crystal	symmetry	functional	result
hafnium iridium silicide HfIr2Si2	#139	PBEsol	minimum optical phonon frequency ω_min at the Γ point (imaginary modes negative) 79.81 1/cm
RbCsAg3AuP2	#8	PET-OMat-S (machine-learned potential)	G_VRH 3.49 GPa; VRH-averaged elastic modulus E 10.00 GPa; highest Γ-point phonon frequency of the simulation cell 401.9 1/cm; enthalpy of mixing ΔH_mix from the I-4m2 end members RbCsAu4P2 and RbCsAg4P2 -3.779 meV atom⁻¹; polycrystalline Poisson's ratio ν (Hill average) 0.431; polycrystalline longitudinal elastic wave velocity vl 2.421 km/s